CdAt2 (P-3m1, no. 164), 2D form, 1-layer
functional: DFT-LDA
ionisation energy: 6.10 eV

Fr4RbBr5 (Immm), (100) surface, 10.2 Å film
functional: r2SCAN+rVV10
ionisation energy: 5.52 eV

AcZnAsO (P4/nmm, no. 129), (1 0 0) slab, d_slab = 8.3 Å
functional: r2SCAN meta-GGA
ionisation energy: 3.76 eV

K2NaGaAs2, slab model of the (010) surface, ~7 Å thick, outermost K replaced by Cs
functional: DFT (PBEsol)
ionisation energy: 1.69 eV

Rb2AuCuTe2 (C2/m), (010) surface, 8.1 Å film
functional: HISS+SOC
ionisation energy: 3.76 eV

MgCd3Zn2S6 (P31m, no. 157), (10-10) slab, d_slab = 6.0 Å
functional: DFT (PBEsol)
ionisation energy: 6.28 eV

Ca2MgS3 (Immm, no. 71), (1 0 0) slab, d_slab = 11.6 Å
functional: r2SCAN meta-GGA
ionisation energy: 4.77 eV

WMo2Se4Te2, Bi_Se (site 2 of 4) in a sheet, 1-in-12 replacement
functional: revTPSS
remark: doubtful
ionisation energy: 5.31 eV

SbBO3, 2D form
functional: DFT-LDA
ionisation energy: 6.26 eV

Sn2PtS4Se2, V_Sn (q = 0) (next to 3 S and 3 Se) in a sheet, 27-atom host supercell
functional: SCAN+rVV10
remark: doubtful
ionisation energy: 6.25 eV

BaHfAs2 (P63/mmc, no. 194), (11-20) slab, d_slab = 4.0 Å
functional: r2SCAN meta-GGA
ionisation energy: 4.03 eV

NaAg2Cl3 (I4/mmm, no. 139), (1 0 0) slab, d_slab = 9.7 Å
functional: AM05
ionisation energy: 5.05 eV

Mg2NiBr6 (C2/m, no. 12), 2D form, 1-layer
functional: r2SCAN+rVV10
ionisation energy: 7.03 eV

KAgF6 (R-3m, no. 166), (11-20) slab, d_slab = 7.7 Å
functional: mBEEF
ionisation energy: 10.46 eV

Ca2MnBr6, 2D form
functional: HSE06 hybrid DFT
ionisation energy: 7.65 eV

LuH2Br (R-3m, no. 166), 2D form, N = 2 layers
functional: BEEF-vdW
ionisation energy: 5.34 eV

Pb3Se2Te (P-3m1, no. 164), (10-10) slab, d_slab = 11.4 Å
functional: HSE12s
ionisation energy: 5.19 eV

FrLiPo (P4/nmm), (100) surface, 12.9 Å film
functional: r2SCAN meta-GGA
ionisation energy: 3.83 eV

niobium nitride (I41md, no. 109), (1 1 0) slab, d_slab = 7.1 Å
functional: r2SCAN meta-GGA
ionisation energy: 2.77 eV

PbCO2Cl (C2/m, no. 12), (1 1 0) slab, d_slab = 8.3 Å
functional: HSE06 hybrid DFT
ionisation energy: 7.52 eV

neptunium tribromide (P63/m, no. 176), (0001) slab, d_slab = 4.4 Å
functional: HSE06 hybrid DFT
ionisation energy: 6.54 eV

CdSn2I6 (C2/m, no. 12), 2D form, N = 2 layers
functional: r2SCAN+D3(BJ)-ATM
ionisation energy: 5.83 eV

KYTe2 (R-3m, no. 166), (10-10) slab, d_slab = 7.7 Å
functional: sX-LDA
ionisation energy: 4.86 eV

H3OBr (R3m, no. 160), 2D form, N = 2 layers
functional: TASK
remark: doubtful
ionisation energy: 8.15 eV

Cs2IrCl4Br2 (I4/mmm, no. 139), (1 0 0) slab, d_slab = 3.7 Å
functional: r2SCAN meta-GGA
ionisation energy: 6.11 eV

CsI4 (P21/c, no. 14), (0 0 1) slab, d_slab = 15.3 Å
functional: DFT (PBEsol)
ionisation energy: 5.48 eV

ordered PbSe0.5Te0.5 (P4/nmm, no. 129), (1 0 1) slab, d_slab = 8.4 Å
functional: r2SCAN meta-GGA
ionisation energy: 4.54 eV

ordered Mg0.5Cd0.5S0.75Te0.25 (R3m, no. 160), (11-20) slab, d_slab = 8.4 Å
functional: HSE06 hybrid DFT
ionisation energy: 6.23 eV

Li2PtBr6 (P-31m, no. 162), 2D form, N = 3 layers
functional: rVV10
ionisation energy: 6.92 eV

Mn2HfWO8 (Cmmm, no. 65), (0 1 0) slab, d_slab = 3.5 Å
functional: HSE06 hybrid DFT
remark: not the ground state
ionisation energy: 8.11 eV

InBiSe2 (R3m, no. 160), (11-20) slab, d_slab = 6.3 Å
functional: DFT (PBEsol)
ionisation energy: 4.30 eV

ordered SnS0.2Se0.8 (I4/mmm, no. 139), (1 0 0) slab, d_slab = 8.4 Å
functional: r2SCAN meta-GGA
ionisation energy: 4.76 eV